DFT results

Ru(0001), with a quarter layer of O in hcp hollows (2×2) versus amorphous SiO2 with 4.1 OH per nm², initial uptake of bis(cyclopentadienyl)ruthenium with no inhibitor, 10 Pa precursor partial pressure by transition-state theory on r2SCAN+rVV10 (no better than guessing on published processes) (remark: this method missed its lab check on sticking probabilities; first steps on ideal surfaces, not a film's selectivity; one patch of a glass that a learned potential made; the slab has a lower form; this approach missed its lab check on selectivity; uptake on O-covered Ru may be too high) -> log10 of the uptake rate on O-covered Ru over that on SiO2 (150 °C) 18.2, log10 of the uptake rate on O-covered Ru over that on SiO2 (250 °C) 14.6, log10 of the uptake rate on O-covered Ru over that on SiO2 (350 °C) 12.2